formula  system  theory  remark  impurity-induced excess boundary resistance (resistance × area) [fΩ m²]  resistance-area product [fΩ m²]  R̄ [%]  area-normalized Landauer conductance [×10¹⁵ S/m²]
Ru at the Σ19 (331) symmetric tilt grain boundary about [1-10] in fcc Cu  substitutional solute on the Cu site, 3.59 atoms nm⁻²  r2SCAN + Landauer transport  this method missed its lab check on pure metals' clean boundaries; may not be converged  0.275  0.529  38.0  0.7178
Mg at the Σ3 (111)[1-10] symmetric tilt grain boundary (coherent twin) in fcc Al  substituting for Al, 7.24 solute atoms per nm²  PBEsol + Landauer transport  the same calculation in r2SCAN missed its lab check on pure metals' clean boundaries; the solute hardly binds there; the solute's site lies off the boundary plane; may not be converged  0.061  0.192  22.0  1.147
Si at the Σ17 (530)[001] symmetric tilt grain boundary in bcc W  interstitial, 3.42 solute atoms per nm²  r2SCAN + Landauer transport  this method missed its lab check on pure metals' clean boundaries; the solute changed the boundary's structure; the functionals differ widely on the added resistance; may not be converged  -0.030  1.51  56.0  0.3699
F at the coherent twin boundary of a Σ3 (111)[1-10] symmetric tilt bicrystal of fcc Ir  substitutional solute on the Ir site, 3.12 atoms nm⁻²  PBEsol + SOC + Landauer transport  the same calculation in r2SCAN missed its lab check on pure metals' clean boundaries; may not be converged  0.285  0.423  43.4  1.025
zinc at the symmetric [001] tilt boundary Σ13 (510) of bcc molybdenum  substitutional solute on the Mo site, 1.32 atoms nm⁻²  LAK + Landauer transport  the same calculation in r2SCAN missed its lab check on pure metals' clean boundaries; may not be converged  0.073  0.698  45.4  0.6505
substitutional Co (Ni site) at the (101) twin boundary of NiSi in the MnP structure  solute coverage of 1.98 nm⁻²  LAK + Landauer transport  the same calculation in r2SCAN missed its lab check on pure metals' clean boundaries; a lower structure may exist; the solute hardly binds there; the solute's site lies off the boundary plane; may not be converged  0.4  2.15  57.1  0.2654
RuAl (CsCl structure) Σ3 (111)[1-10] STGB containing Ag substituted for Al  solute coverage of 3.24 nm⁻²  PBEsol + Landauer transport  the same calculation in r2SCAN missed its lab check on pure metals' clean boundaries; may not be converged  -0.42  1.08  59.9  0.5562
Mg at the (11-24)[1-100] symmetric tilt grain boundary in hcp Ru  substitutional solute on the Ru site, 3.1 atoms nm⁻²  r2SCAN + Landauer transport  this method missed its lab check on pure metals' clean boundaries; may not be converged  -0.027  0.716  55.8  0.7790
Ti substituting for Al at the Σ3 (112)[1-10] symmetric tilt grain boundary of L1₂ Al3Sc  solute coverage of 1.22 nm⁻²  r2SCAN + Landauer transport  this method missed its lab check on pure metals' clean boundaries; may not be converged  -0.030  1.74  49.5  0.2838
Ru substitutionals on Si sites at the (131) TB in C54 TiSi2  2.74 solute atoms per nm², axes named a < b < c  LAK + Landauer transport  the same calculation in r2SCAN missed its lab check on pure metals' clean boundaries; the solute changed the boundary's structure; may not be converged  0.090  2.00  55.7  0.2784
C at the Σ3 (111)[1-10] symmetric tilt grain boundary (coherent twin) in fcc Rh  interstitial, 1.33 solute atoms per nm²  LAK + Landauer transport  the same calculation in r2SCAN missed its lab check on pure metals' clean boundaries; the solute hardly binds there; the solute's site lies off the boundary plane; may not be converged  0.032  0.0992  18.2  1.832